First-principles data

1. gas-phase ion-pair formation e⁻ + Ta(NMe2)5 → Ta(NMe2)4⁺ + NMe2⁻ + e⁻: ωB97M-V//ωB97X-D3(BJ) (remark: not checked against measurements) thermochemical threshold energy at 0 K 6.79 eV
2. gas-phase dissociative ionization e⁻ + SnCl4(NMe3) → SnCl3(NMe3)⁺ + Cl + 2 e⁻: PBE0-D3(BJ)//ωB97X-D3(BJ) (remark: not checked against measurements) thermochemical threshold energy at 0 K 9.83 eV